DFT results

the gas-phase ion-pair formation e⁻ + InH2(iPr) → InH(iPr)⁺ + H⁻ + e⁻; ωB97M-V//ωB97X-D3(BJ) (remark: not checked against measurements); thermochemical threshold at 0 K 8.28 eV
the gas-phase dissociation CoCl2(NMe3)⁺ (in loosely held pieces) → CoCl(NMe3) + Cl⁺; ωB97M-V//ωB97X-D3(BJ) (remark: not checked against measurements; a ground state's spin is unsure); E_diss at 0 K 7.93 eV
gaseous InCl2(NC4H8), NC4H8: pyrrolidino; PBE0-D3(BJ); coordination bond length In-Cl, central atom to ligand 2.311 angstrom; coordination bond length In-N, central atom to ligand 1.981 angstrom; q(In) of the central atom, IAO 1.03 e; atoms-in-molecules (AIM) charge of the central In atom 1.61 e
reaction Al(N(CH3)2)2(CH3)* → Al(N(CH3)2)(CH3)* + N(CH3)2* on Al-terminated Al3Ta(110); optB88-vdW//rev-vdW-DF2 (remark: this method puts whole depositions too far uphill); ΔE of reaction with adsorbates at infinite separation 0.34 eV
the reaction CHOH* → COH* + H* on Si/Ti-terminated Ti5Si3(0001); rev-vdW-DF2 (remark: the program warned about an electronic state; the saddle is mainly another motion than the bond's breaking); length of the breaking C-H bond in the transition state 1.24 angstrom; ν‡ (magnitude of the imaginary frequency, fixed slab) 269 1/cm; transition-state net Bader charge of the adsorbate -1.24 e; zero-point vibrational energy correction to the forward reaction barrier -0.08 eV
CH3CCH2 adsorbate on Co(0001); r2SCAN+rVV10//rev-vdW-DF2 (remark: the same calculation in rev-vdW-DF2 missed its lab check; some starts fell apart, so it may be short-lived); ΔE_f [CH4(g)/H2(g) reference] 2.68 eV
AlN, layered hexagonal, buckling suppressed by constraint, B dopant on 8.33% of cation sites, in-plane lattice fixed to that of wurtzite (0001) at -2% biaxial strain, one Al44B4N48 special quasirandom structure; HSE06 on r2SCAN+rVV10 geometries (remark: this method missed its lab check); calculated energy gap (counting any defect levels) 5.17 eV
zinc-blende GaSb (space group F-43m), Al on Ga's site, neutral, 1e20 defects/cm³; PBEsol (partly with r2SCAN force constants) + T-matrix and Boltzmann transport (remark: the same calculation in r2SCAN missed its lab check; the host's gap nearly or wholly closes in this functional); κ_lat(200 K) 42.4 W/(m K); κ_lat(400 K) 19.0 W/(m K); κ_lat(600 K) 11.4 W/(m K)
gaseous Ir(OAc)3, name: tris(acetato)iridium; B2GP-PLYP-D3(BJ)//ωB97X-D3(BJ) (remark: not checked against measurements); vertical ionisation energy (VIE) 8.05 eV; adiabatic IE 7.89 eV; AEA 1.32 eV; VDE of the anion 3.08 eV
an O vacancy in amorphous InGaZnO4, 168-atom sample no. 2, Fermi level at the conduction band minimum, against ½O2; r2SCAN (remark: a learned potential made the glass; not checked against measurements); min. E_f over sites (charge state +2) 1.93 eV; min. E_f over sites (charge state 0) 2.94 eV
Si-I, substitutional Sn atom adjacent to a substitutional Pt atom, total magnetic moment 0 μB for q = +2 and 1 μB for q = +1; HISS; total mass-weighted distortion ΔQ (+2/+1) 2.61 amu^½ Å; largest shift in atomic position between the relaxed +2 and +1 charge states 0.13 angstrom
(101) surface of α-cristobalite SiO2 with 4.9 Q³ silanols/nm², band of the O-H stretch of OH bonded to Si (4 modes per cell), slab model with a cell area of 1.6 nm²; r2SCAN+rVV10 (remark: not checked against measurements); out-of-plane IR intensity per cell 14 km/mol
decomposition step of surface-bound cyclic C(O)CCHCH2CCHCHCH2 to cyclic C(O)CCHCHCCHCHCH2 plus adsorbed H on Rh(211); r2SCAN+rVV10//rev-vdW-DF2 (remark: not checked against measurements; the slab's lower magnetic state isn't used); ΔE of reaction with adsorbates at infinite separation -0.34 eV
diamond (C), Li interstitial defect, atoms exchanged with reservoirs of the pure elements; r2SCAN with HSE06 band edges (remark: a lower state may be missing; not checked against measurements); defect formation enthalpy with the Fermi energy at midgap 6.50 eV; lowest-formation-energy charge state at midgap 1 e
interstitially F-doped (131) twin boundary of C54-TiSi2, 1.37 solutes/nm², a < b < c setting; RPBE (remark: not checked against measurements); E_seg at the most stable site vs. the same site type in bulk TiSi2 (negative if bound) -0.98 eV
MoCl5 on the (110) surface of molybdenum precovered with 7.1 CH3 species per nm², periodic surface cell of 1.12 square nanometres; optB88-vdW//rev-vdW-DF2 (remark: the same calculation in rev-vdW-DF2 missed its lab check on clean surfaces; the layer rearranges into a higher form than its reference, and a lower one may exist); binding energy to the surface (negative if bound) -1.98 eV